Computed values

| formula | space group | functional | bulk modulus [GPa] |
|---|---|---|---|
| Co2Lu2O7 | #227 | r2SCAN | 221 |